Calculated properties

According to CCSD(T)//ωB97X-D3(BJ), gaseous HfClBr (name: bromochlorohafnium) (remark: not checked against measurements) has a vertical ionization energy of 8.08 eV, an adiabatic ionization energy of 7.56 eV, a vertical electron affinity of 1.31 eV, an adiabatic electron affinity of 1.40 eV and an anion vertical detachment energy of 1.51 eV.
According to r²SCAN-D4//ωB97X-D3(BJ), gaseous NiCp(allyl) (name: (allyl)(cyclopentadienyl)nickel) (remark: not checked against measurements; the double hybrid and the other functionals disagree) has a vertical ionization energy of 6.80 eV and an anion vertical detachment energy of 0.82 eV.
At the r²SCAN-D4//ωB97X-D3(BJ) level, gaseous Si(NMe2)3 (name: tris(dimethylamido)silicon) (remark: not checked against measurements) shows a vertical ionization energy of 6.00 eV, an adiabatic ionization energy of 5.02 eV, a vertical electron affinity of -0.05 eV, an adiabatic electron affinity of 0.87 eV and an anion vertical detachment energy of 1.59 eV.
According to PBE0-D3(BJ)//ωB97X-D3(BJ), gaseous Cu(thd) (name: (2,2,6,6-tetramethyl-3,5-heptanedionato)copper) (remark: not checked against measurements; the double hybrid and the other functionals disagree) has a vertical ionization energy of 7.54 eV and an adiabatic ionization energy of 7.22 eV.
According to B2GP-PLYP-D3(BJ)//ωB97X-D3(BJ), gaseous VO(NH2)3 (name: triamidooxovanadium) (remark: not checked against measurements; spin-contaminated) has a vertical ionization energy of 9.18 eV and an adiabatic ionization energy of 8.65 eV.
According to ωB97M-V//ωB97X-D3(BJ), gaseous ZnH(OiPr) (name: hydrido(isopropoxo)zinc) (remark: not checked against measurements) has a vertical ionization energy of 9.43 eV and an adiabatic ionization energy of 9.00 eV.
At the r²SCAN-D4//ωB97X-D3(BJ) level, gaseous CH2 (name: methylene) (remark: not checked against measurements) shows a vertical ionization energy of 10.65 eV, a vertical electron affinity of 0.07 eV and an anion vertical detachment energy of 0.96 eV.
At the PBE0-D3(BJ)//ωB97X-D3(BJ) level, gaseous Ni(iPr-amd) (name: (N,N'-diisopropylacetamidinato)nickel) (remark: not checked against measurements) shows a vertical ionization energy of 6.28 eV, an adiabatic ionization energy of 6.10 eV and a vertical electron affinity of 0.32 eV.
According to B2GP-PLYP-D3(BJ)//ωB97X-D3(BJ), gaseous Si(OMe) (name: methoxosilicon) (remark: not checked against measurements) has a vertical ionization energy of 6.66 eV, an adiabatic ionization energy of 6.15 eV, a vertical electron affinity of 0.23 eV, an adiabatic electron affinity of 0.39 eV and an anion vertical detachment energy of 0.53 eV.
At the r²SCAN-D4//ωB97X-D3(BJ) level, gaseous MoCpCl2 (name: dichloro(cyclopentadienyl)molybdenum) (remark: not checked against measurements) shows a vertical ionization energy of 7.39 eV, an adiabatic ionization energy of 7.11 eV, a vertical electron affinity of 1.40 eV, an adiabatic electron affinity of 1.62 eV and an anion vertical detachment energy of 1.78 eV.
According to PBE0-D3(BJ)//ωB97X-D3(BJ), gaseous GeCl3(NEtMe) (name: trichloro(ethylmethylamino)germane) (remark: not checked against measurements) has a vertical ionization energy of 8.82 eV, an adiabatic electron affinity of 1.40 eV and an anion vertical detachment energy of 3.08 eV.
According to ωB97M-V//ωB97X-D3(BJ), gaseous Ga(OH) (name: hydroxogallium) (remark: not checked against measurements) has a vertical ionization energy of 9.70 eV and an adiabatic ionization energy of 9.63 eV.
At the PBE0-D3(BJ)//ωB97X-D3(BJ) level, gaseous In(NEtMe)2 (name: bis(ethylmethylamido)indium) (remark: not checked against measurements) shows a vertical ionization energy of 6.64 eV, a vertical electron affinity of 1.31 eV, an adiabatic electron affinity of 1.87 eV and an anion vertical detachment energy of 2.04 eV.
At the r²SCAN-D4//ωB97X-D3(BJ) level, gaseous GeHMe3 (name: trimethylgermane) (remark: not checked against measurements) shows a vertical ionization energy of 10.01 eV and an adiabatic ionization energy of 9.07 eV.
According to CCSD(T)//ωB97X-D3(BJ), gaseous BCl3(OH2) (name: aquatrichloroboron) (remark: not checked against measurements) has a vertical ionization energy of 10.94 eV, an adiabatic ionization energy of 10.35 eV, an adiabatic electron affinity (the anion is in loosely held pieces) of 0.97 eV and an anion vertical detachment energy (the anion is in loosely held pieces) of 5.89 eV.
At the r²SCAN-D4//ωB97X-D3(BJ) level, gaseous FeI(CO)3 (name: tricarbonyliodoiron) (remark: not checked against measurements; a ground state's spin is unsure) shows a vertical ionization energy of 8.51 eV, an adiabatic ionization energy of 8.54 eV and an adiabatic electron affinity of 3.00 eV.